Simulation summary

We ran rev-vdW-DF2 on PbSnTe2 (space group #38) and found that its calculated smallest direct gap is 0.662 eV.